{"formula": "ScAlO3", "sg": "R3c", "case": "Pb substituting for Al, 25% Pb", "xc": "PBE0", "calculated largest spacing between adjacent energy levels near the Fermi level [eV]": 2.691, "calculated HOMO-LUMO energy gap ΔEHL [eV]": 1.752, "net spin magnetisation per cell [Bohr magnetons]": 1, "highest spin magnetic moment among all atomic sites [Bohr magnetons]": 0.158}
{"formula": "KNbO2S", "sg": "P4mm", "xc": "PBE0@PBE", "calculated largest spacing between adjacent energy levels near the Fermi level [eV]": 3.762, "calculated HOMO-LUMO energy gap ΔEHL [eV]": 3.762}